Simulation summary

short-circuited Mo(110)/Pca2_1-Hf0.5Zr0.5O2(001)/Mo(110) heterostructure, 8 cation layers thick, ordered alloy, bcc Mo strained to match the film, abrupt interfaces, single domain, polarization relative to cubic fluorite, 1/2 extra F per outermost cation at the top interface, P pointing away from that interface by PBEsol on r2SCAN+rVV10 geometries (remark: not checked against measurements; includes any change in the interface's reconstruction) => energy change from the stoichiometric interface (relative to F2 at 0 K, uncorrected) -3.81 eV per F added
a shorted capacitor of polar (Pca21) Hf0.5Zr0.5O2 (111) between Ru(0001) electrodes, 6 cation planes thick, ordered alloy, hcp Ru strained to fit the film, abrupt single-domain model, polarization counted from cubic fluorite, with 1/2 F added for each outermost cation at its top interface, polarized toward the top interface by RPBE on r2SCAN+rVV10 geometries (remark: not checked against measurements; includes any change in the interface's reconstruction) => energy change from the stoichiometric interface (relative to F2 at 0 K, uncorrected) -3.11 eV per F added
TiN/o-Hf0.5Zr0.5O2/TiN stack in short circuit ((001)-oriented Pca2_1 film, Ti-terminated (111) electrodes), ordered alloy slab spanning 8 cation planes, NaCl-structure TiN constrained to the film's in-plane lattice, one domain, abrupt interfaces, 1/2 extra fluorine per outermost cation at the top interface, P referenced to cubic fluorite and pointing away from that interface by LDA on r2SCAN+rVV10 geometries (remark: not checked against measurements; the reference film became distorted at an interface; includes any change in the interface's reconstruction) => energy change from the stoichiometric interface (relative to F2 at 0 K, uncorrected) -4.83 eV per F added
short-circuited W(110)/Pca2_1-Hf0.5Zr0.5O2(001)/W(110) heterostructure, 8 cation layers thick, ordered alloy, bcc W strained to match the film, abrupt interfaces, single domain, polarization relative to cubic fluorite, 1/2 extra F per outermost cation at the top interface, P pointing away from that interface by PBEsol on r2SCAN+rVV10 geometries (remark: not checked against measurements; includes any change in the interface's reconstruction) => energy change from the stoichiometric interface (relative to F2 at 0 K, uncorrected) -3.60 eV per F added